N12 gives a (010)-oriented surface of Hg2CdTe3 [Cc] (film thickness 6.9 Å) an electron affinity of 3.74 eV.

DFT (PBEsol) predicts that neutral v_{Co} (16-fold site) in Co5Zr [F-43m] (calculated in a cell of 24 atoms) has a density of states within about 0.4 eV of the Fermi level of 1.379 states/eV per atom, a spin polarisation near the Fermi level of -59.41 %, a net spin moment of the cell of 22.82 μB and a largest spin moment on one atom of 1.685 μB.

r²SCAN+rVV10 gives a (110)-oriented surface of Ni5Ta [C2/m] (film thickness 12.8 Å) a work function of 4.88 eV.

AM05 predicts that Sn2GaInSr2Ba [Imm2] has a computed band gap of 0.00 eV.

HSE12s gives a (010)-oriented surface of AlAgSr2 [P2_1/m] (film thickness 11.6 Å) a work function of 2.72 eV.

DFT (r2SCAN) predicts that Au4Pd3Sc2 [C2/m] has a shortest distance between two atoms of 2.794 Å.

DFT (PBEsol) gives Cr substituting for Ga in α-Ga2O3 [R-3c] (1 in 16) a net spin moment of the cell of 3 μB and a largest spin moment on one atom of 2.496 μB.

DD-r²SCANH gives I substituting for Se in KAcSeTe [R3m] (1 in 7) a computed widest gap near the Fermi level of 2.625 eV, a net spin moment of the cell of 1 μB and a largest spin moment on one atom of 0.045 μB.

optB88-vdW gives a (100)-oriented surface of Zr2Y3CaN6 [C2/m] (film thickness 21.3 Å) a density of states within about 0.2 eV of the Fermi level of 0.142 states/eV per atom.

DFT (PBEsol) predicts that a (010)-oriented surface of Sn4CuNiCa2 [Amm2] (film thickness 4.4 Å) has a density of states within about 0.2 eV of the Fermi level of 0.581 states/eV per atom.

HISS gives the (100) surface of Rb2TiCl4Br2 [I4/mmm] (10.7 Å film) (remark: doubtful: it includes the strain energy of another functional's geometry) a surface energy of 0.08 J/m2.

MS1 gives Ge8S3Se3Te2 [Cm] (remark: doubtful: it includes the strain energy of another functional's geometry) a formation energy of -0.11 eV/atom.